Computed values

1. Ti4Nb4Rh (space group I4/mmm, #139): rev-vdW-DF2 density of states within about 0.2 eV of the Fermi level 1.527 states/eV per atom
2. Zr4ZnGaC2 (space group P-6m2, #187): DFT (PBEsol) density of states within about 0.2 eV of the Fermi level 0.628 states/eV per atom, shear modulus (Hill average) 36.51 GPa, Young's modulus (Hill average) 99.82 GPa, elastic constant C11 247.9 GPa, elastic constant C12 93.59 GPa, elastic constant C13 64.40 GPa